{"compound": "Eu3B2O6", "space_group": "#148", "method": "r2SCAN+U, with Eu²⁺ and U = 5 eV", "lowest-lying empty 4f level position calculated with r2SCAN + Hubbard U [eV]": 12.1, "top of the occupied 4f states (r2SCAN+U) [eV]": 2.0}